Computed values

Cd3B2Ge3C2 in P-6m2 by PBE => volume 15.9 Å³ per atom
HfZrSnSe6 in P3m1, (0001) biaxial strain, ε = +1% by PET-OMat-S+D3(BJ) (machine-learned potential) => volume 25.2 Å³ per atom